Computed values

Compound	Symmetry	System	Method	Result
PtCl3I	C2/m	+1.2% biaxial strain in the (001) plane	HSE06+D3(BJ)	computed E_g (direct) 1.303 eV
SrCu2Ge	R-3m	on the lattice of SrCu2Sn	r2SCAN	average nearest-neighbor distance 2.691 Å; average nearest-neighbor distance at the 6-coordinate Ge site 2.597 Å